PBEsol gives ordered Ti₂In₀.₅Al₀.₅N [P-6m2] (-2.4% biaxial strain in the (11-20) plane) a lattice constant a of 2.968 Å, a lattice constant c of 13.40 Å, a density of 5.757 g/cm³, a mean distance to the nearest neighbour of 2.233 Å, a shortest distance from Al to its first shell of neighbours of 2.760 Å and a longest distance from Al to its first shell of neighbours of 3.058 Å.